Compound & Space group & Theory & Remark & ΔH$_{mix}$ relative to NiAl (Pm$\bar{3}$m) and NiMn (Pm$\bar{3}$m) [meV atom⁻¹] & VRH Poisson's ratio \\
\hline
cubic Al$_3$MnNi$_4$ & No. 229 & PBEsol & not the ground state & -16.15 & 0.320 \\